Calculated properties

DFT (r2SCAN) gives MgZnSn (space group F4̄3m) a bulk modulus B_0 of 57 GPa. r²SCAN+rVV10 gives C₆H₁₅BaO₁₃P₃ (space group P1̄) a bulk modulus B_0 of 29 GPa. r²SCAN+rVV10 predicts that La₆SbSe₃S₂ (space group C2/m) has a bulk modulus B_0 of 74 GPa. DFT (r2SCAN) predicts that NbCrP (space group Pnma) has a bulk modulus B_0 of 213 GPa. DFT (r2SCAN) gives Ni3RhPt2 (space group P4/mmm) a bulk modulus B_0 of 234 GPa. DFT (r2SCAN) gives Ti₈FeZn₃ (space group P4/mmm) a bulk modulus B_0 of 130 GPa. r²SCAN+rVV10 gives Rb₂RuCl₄F₂ (space group C2/m) a bulk modulus B_0 of 16 GPa. DFT (r2SCAN) predicts that Ba₂Pt₆SnB (space group R3̄m) has a bulk modulus B_0 of 116 GPa.